Calculations on Al1 La1 Y1 Zn1 (space group F-43m) with DFT (r2SCAN) yield a density of states within about 0.2 eV of the Fermi energy of 0.699 states/eV per atom and a mean Fermi velocity ⟨v_F⟩ of 3.418 10⁵ m/s.
With optB88-vdW, we obtain for Ta4 W1 (space group R-3m) (lattice parameters set to V4W values) a density of states within about 0.2 eV of the Fermi energy of 0.810 states/eV per atom.
With DFT (r2SCAN), we obtain for Ag1 Al1 Ni2 O4 (space group I-42m) (+2.4% (110) biaxial strain, out-of-plane dimension fixed) a net magnetic moment μ of 0.50 μB per atom.
With MACE-MPA-0 (machine-learned potential), we obtain for Ba1 Mg1 O1 Sr2 (space group P4/mmm) a cell volume per atom of 32.3 A^3/atom.